First-principles data

a-In2O3, O atom (of a hydroxyl; neighbours In at 2.23 Å (which has 6 O), In at 2.26 Å (6 O), In at 2.29 Å (6 O); H at 0.973 Å; 0.97 Å from the defect) at interstitial H (charge -1; as a hydroxyl; nearest metals In at 2.7 Å, In at 2.9 Å, In at 2.9 Å, In at 3.0 Å and In at 3.2 Å); LAK ΔSCF on r2SCAN geometries (remark: a learned potential made the glass; the structure isn't a minimum in HSE06; it may ionize in a larger cell; metals trap two of the electrons, and in HSE06 such forms are almost never as stable as charge +1; includes a lasting rearrangement of the glass; without the cell's charged background, about 0.2 eV higher per unit of positive charge); O 1s core-level shift (CLS) from the mean O binding energy in the pristine film: 1.53 eV
amorphous In-Ga-Zn oxide (In:Ga:Zn = 3:1:2), O atom (bonded to 3 In and 1 Ga at 1.88 to 2.29 Å), defect-free, quenched sample 5; r2SCAN with semicore states (remark: such values missed their lab check; a learned potential made the glass); C_Q (e²qQ/h) of ¹⁷O: 1.79 MHz
Zr4Al3 (space group #191), stoichiometric crystal; PBEsol + transition-state theory with r2SCAN vibrations (remark: the same calculation in r2SCAN missed its lab check on diffusion in compounds; leaves out a mechanism that could be faster; a lower path may exist); E_a(D_f.u., ∥ c, 300 °C) for net transport of whole formula units, non-tracer: 5.07 eV; log10 of the mass-transport (not tracer) diffusion coefficient of whole formula units in cm²/s at 100 °C along the c axis: -66.2; log10 of the mass-transport (not tracer) diffusion coefficient of whole formula units in cm²/s at 300 °C along the c axis: -42.3; log10 of the mass-transport (not tracer) diffusion coefficient of whole formula units in cm²/s at 400 °C along the c axis: -35.7
fully strained AlAs on (001) GaAs, mean line of the regular As atoms inside the AlAs in a stack; HSE06 ΔSCF (remark: one small model of the interface; includes this model's interface dipole); As 3d BE shift (reference: mean peak position inside the GaAs): -0.09 eV